crystal & space group & case & theory & remark & surface energy γ [J/m^2] & measured \\
\hline
LaCuO$_{3}$(11-20) surface & R-3c & 5.5 Å thick film & r2SCAN & doubtful: it includes the strain energy of another functional's geometry & 0.95 & - \\
PdNiSi$_{2}$(110) surface & P4mm & 9.1 Å thick film & PBE & doubtful: it includes the strain energy of another functional's geometry & 0.87 & - \\
LiZn3 & P63/mmc & (0001) surface, 4.3 Å film & MACE-MPA-0 (machine-learned potential) & - & 0.72 & - \\
RhNiAl2 & P4/mmm & (110) surface, 4.2 Å film & PBEsol & doubtful: it includes the strain energy of another functional's geometry & 1.99 & - \\
PdAuSn8 & C222 & (010) surface, 5.8 Å film & PET-OMat-S (machine-learned potential) & - & 0.28 & - \\
CuO & P42/mmc & (101) surface, 5.1 Å film & PBE & - & 0.50 & - \\
HfZrO4 & Pc & (010) surface, 15.2 Å film & MACE-MPA-0 (machine-learned potential) & - & 1.50 & - \\
hcp Al & P63/mmc & (10-10) surface, 19.7 Å film & WC & doubtful: it includes the strain energy of another functional's geometry & 0.90 & Al (Fm-3m): mean surface energy 1.1 J/m² (300 K, approximate) \\
YScN$_{2}$(110) surface & P4/mmm & 11.7 Å thick film & PW91 & doubtful: it includes the strain energy of another functional's geometry & 0.87 & - \\
MoSi$_{2}$C$_{3}$(010) surface & Imm2 & 19.2 Å thick film & r2SCAN & doubtful: it includes the strain energy of another functional's geometry & 1.73 & - \\
Nb$_{2}$CN(100) surface & Imm2 & 7.5 Å thick film & PBE & - & 2.68 & - \\
HfZr2N3 & P-3m1 & (10-10) surface, 8.4 Å film & PET-OMAD-S (machine-learned potential) & - & 2.80 & - \\
perovskite CaRuO$_{3}$(100) surface & - & 8.3 Å thick film & PBE & doubtful: it includes the strain energy of another functional's geometry & 1.26 & - \\
Cu(001) surface & - & 3.6 Å thick film & r²SCAN+rVV10 & - & 2.01 & Cu (Fm-3m): mean surface energy 1.72 J/m² (solid at melting point) \\
MgO(110) surface & - & 7.4 Å thick film & rigid-ion Morse (force field) & - & 2.02 & MgO (Fm-3m): mean surface energy 1.2 J/m² (298 K) \\
AlSb(110) surface & - & 10.9 Å thick film & RPBE+D3 & doubtful: it includes the strain energy of another functional's geometry & 0.73 & - \\
Ti$_{2}$GeSi$_{3}$(001) surface & P2/c & 8.6 Å thick film & rev-vdW-DF2 & doubtful: it includes the strain energy of another functional's geometry & 1.98 & - \\
ZnTe(110) surface & - & 4.4 Å thick film & r2SCAN & - & 0.26 & surface energy 0.56 J/m² ((110) face, fracture energy, fracture experiments) \\
TiO2(B) & C2/m & (110) surface, 3.6 Å film & PET-MAD-S 1.6 (machine-learned potential) & - & 0.69 & TiO2 (rutile, P42/mnm): mean surface energy 2.2 J/m² (calorimetry) \\
Sn$_{2}$SSe(11-20) surface & R-3m & 4.1 Å thick film & PBEsol & - & 0.21 & - \\
CaNi$_{2}$As$_{2}$(100) surface & I4/mmm & 4.1 Å thick film & PBE & - & 0.76 & - \\
HfTaC$_{2}$(110) surface & P4/mmm & 9.1 Å thick film & PBE & - & 1.52 & - \\
Zr$_{2}$TiN$_{3}$(10-10) surface & P-3m1 & 8.2 Å thick film & PET-MAD-S 1.6 (machine-learned potential) & - & 2.70 & - \\
TiRhCoAl(110) surface & P4mm & 8.5 Å thick film & MACE-MPA-0 (machine-learned potential) & - & 1.83 & - \\